Calculated properties

CCSD(T)//ωB97X-D3(BJ) gives gaseous Ru(OMe)3 (name: trimethoxoruthenium) (remark: not checked against measurements) a vertical ionization energy of 7.82 eV, an adiabatic ionization energy of 7.55 eV and a vertical electron affinity of 0.94 eV.